Calculated properties

rhombohedral Ag3PdF8(0001) surface (R-3m), 3 F termination above F by r2SCAN -> work function 6.92 eV
Rh3Te4 (C2/m), (100) surface, ending in half a plane of Rh over Te by r2SCAN -> work function 4.78 eV
Hf2NiRuSb2 (I-42d), (001) surface, ending in Hf2Sb2 over NiRu by r2SCAN -> work function 3.36 eV
hexagonal ScAuGe(10-10) surface (P6_3mc), AuGe termination above 2 Sc by r2SCAN -> work function 4.82 eV
Ba2Nb5O9 (P4/mmm), (101) surface, ending in half a plane of NbO over BaNbO by r2SCAN -> work function 2.47 eV
cubic LaMgZn2(1 1 0) surface (Fm-3m), LaMgZn2 termination above LaMgZn2 by r2SCAN -> work function 3.58 eV
hexagonal LaZnSn(0001) surface (P6_3/mmc), a half layer of La termination above Sn by r2SCAN -> work function 1.75 eV
tetragonal ordered YMg0.2Zn0.8(0 0 1) surface (P4/mmm), Mg termination above Y by r2SCAN -> work function 3.32 eV
tetragonal Mn3CoAl4(1 0 0) surface (P4/mmm), 4 Al termination above Mn3Co by r2SCAN -> work function 3.68 eV
tetragonal Sc2Rh5GaB2(2 1 0) surface (P4/mbm), Sc termination above Sc and Rh3Ga by r2SCAN -> work function 4.07 eV
Ru7B3 (P63mc), (10-11) surface, ending in B over Ru and 4 Ru by r2SCAN -> work function 4.83 eV
hexagonal Ca5Bi3O12(0001) surface (P-62m), Ca5O6 termination above Bi3O6 by r2SCAN -> work function 2.68 eV
tetragonal UAsP(1 0 0) surface (P4/nmm), UAsP termination above UAsP by r2SCAN -> work function 4.05 eV
antiperovskite Sc3SnC(1 1 1) surface, a half layer of C termination above Sc3Sn by r2SCAN -> work function 4.14 eV
MgZn2-type BaMg2(0001) surface, Mg termination above Ba by r2SCAN -> work function 2.68 eV
tetragonal BaPd2P2(1 0 1) surface (P4/mmm), P termination above BaPd by r2SCAN -> work function 3.71 eV
LaIr3Si7 (R-3c), (0001) surface, ending in 3 Si over Ir3Si by r2SCAN -> work function 5.22 eV
tetragonal NiZn4(1 2 1) surface (I4/m), NiZn4 termination above NiZn4 by r2SCAN -> work function 4.67 eV
tetragonal CaYPt4Si4(1 0 0) surface (P4mm), CaPt2Si2 termination above YPt2Si2 by r2SCAN -> work function 4.14 eV
DyMo6S8 (R-3), (01-12) surface, ending in S over half a plane of S and Mo by r2SCAN -> work function 5.16 eV
Ti3AuH3 (Pm-3n), (100) surface, ending in TiH over Ti2AuH2 by r2SCAN -> work function 3.48 eV
monoclinic Ag3BiCd2O6(1 1 0) surface (C2/m), a half layer of Ag termination above O by r2SCAN -> work function 5.37 eV
monoclinic ordered Y3PTe0.5Se1.5(1 1 -2) surface (C2/m), Y6P2TeSe3 termination above Y6P2TeSe3 by r2SCAN -> work function 2.66 eV
tetragonal CaIrZn3(0 0 1) surface (P4/nmm), Ir termination above 4 Zn by r2SCAN -> work function 4.19 eV
tetragonal Ba2Zn(1 0 1) surface (I4/mmm), Ba termination above Zn by r²SCAN+rVV10 -> work function 2.30 eV
tetragonal BaAl4(1 0 1) surface (I4/mmm), a half layer of Ba termination above Al by r2SCAN -> work function 2.42 eV
ScSnO2 (R-3m), (10-11) surface, ending in half a plane of Sn over O by r2SCAN -> work function 4.42 eV
tetragonal SrZnBi2(1 0 1) surface (I4/mmm), Bi termination above Bi and Zn by r²SCAN+rVV10 -> work function 4.09 eV
tetragonal CeCr4Al8(1 0 1) surface (I4/mmm), a half layer of Al termination above CeCr2Al2 by r2SCAN -> work function 3.78 eV
tetragonal RuGa3(1 1 1) surface (P4_2/mnm), 2 Ga termination above Ru by r2SCAN -> work function 4.47 eV
rhombohedral SrGa3(BO3)4(01-12) surface (R32), GaB termination above 2 O by r2SCAN -> work function 6.61 eV
monoclinic YAlSe3(2 0 -1) surface (Pm), Se (out of AlSe2) termination above Se and Y by r²SCAN+rVV10 -> work function 4.07 eV